MgLiBN<sub>2</sub> (I-4m2, no. 119) / r2SCANh / clamped-ion dielectric permittivity ε(∞): 2.94 / frequency of the softest optical mode at the Brillouin-zone center: 260 cm^-1 / highest zone-centre phonon wavenumber with the longitudinal-optical (LO) correction: 1884 cm^-1
Ba<sub>3</sub>Gd<sub>2</sub>O<sub>7</sub> (C2/m, no. 12) / r²SCAN / bulk modulus K: 76 GPa
cubic TiSrO<sub>3</sub> / r²SCAN / crystallographic density D<sub>x</sub>: 5.11 g/cm^3 / formation energy ΔE<sub>cp</sub> relative to the most competing phases: -46 meV atom⁻¹ / cohesive energy: 6.45 eV atom⁻¹; vs experimental value: density = 5.13 g/cm³ (synthetic)
Ca<sub>3</sub>Si<sub>2</sub>O<sub>7</sub> (Ima2, no. 46) / r²SCAN / calculated band gap E<sub>g</sub>: 5.36 eV